Q: What does HSE06 hybrid DFT give for a Ga–Li defect pair (GaAl–LiAl) in w-aluminum nitride (charge 0, spin 1, about Cs symmetry, nucleus: Al with 4 N at 1.87 to 1.91 Å, 4.62 Å from the atom with the most spin, mean of 2 alike)?
A: The quadrupole coupling eQVzz/h of ²⁷Al is 5.17 MHz, the field-gradient asymmetry η is 0.50, the net spin on the atom (in its Voronoi cell) is -0.003 electrons, the net s spin on the atom (in its PAW sphere) is -0.003 electrons, the net p spin on the atom (in its PAW sphere) is -0.005 electrons and the net d spin on the atom (in its PAW sphere) is 0.003 electrons.

Task: estimate the HSE06 hybrid DFT result for a C–Mg defect pair (CO–MgAl) in corundum (alumina) (charge -1, spin 1, about C1 symmetry, nucleus: Al with 5 O at 1.85 to 2.00 Å and 1 C at 1.93 Å, 1.93 Å from the atom with the most spin).
Answer: quadrupole coupling eQVzz/h of ²⁷Al -10.1 MHz, field-gradient asymmetry η 0.21, net spin on the atom (in its Voronoi cell) 0.051 electrons, net s spin on the atom (in its PAW sphere) 0.006 electrons, net p spin on the atom (in its PAW sphere) 0.015 electrons and net d spin on the atom (in its PAW sphere) 0.013 electrons